{"compound": "Ir2RhAl3", "space_group": "Cmmm", "system": "under biaxial strain of +2% in the (001) plane, other dimensions fixed", "method": "PBEsol", "density of states within about 0.2 eV of the Fermi energy [states/eV per atom]": 0.375, "strain energy [meV atom⁻¹]": 16.85, "avg. in-plane stress (+ = tension) [GPa]": 9.490}
{"compound": "YTaSbO", "space_group": "P4/nmm", "method": "TM", "volume per atom [A^3/atom]": 19.1}